Simulation summary

formula	symmetry	method	formation energy per atom [eV atom⁻¹]
InS3Si	P-31m, no. 162	r2SCAN+rVV10	-0.73